Calculated properties

GGA-PBEsol predicts that Ti2Rh5Ni2Al5 (P4mm) has a volume of 13.2 Å³ per atom.

PW91 gives SrRuO3 (I4/mcm) (uniaxial [100] strain of +1.5%) a density of states within about 0.2 eV of the Fermi level of 0.458 states/eV per atom, a spin polarisation near the Fermi level of -29.42 % and a largest spin moment on one atom of 1.190 μB. As measured, unstrained SrRuO3 (perovskite, Pnma) has an ordered moment of 1.4 μB (for Ru, neutron diffraction).

PET-OMat-S (machine-learned potential) predicts that ordered Mg0.875Zn0.125O (P2/m) has a volume of 9.7 Å³ per atom.

PET-OMAD-S (machine-learned potential) gives CsBaClI2 (Pmmm) a lowest optical phonon at the zone centre (negative if imaginary) of -49.11 cm⁻¹.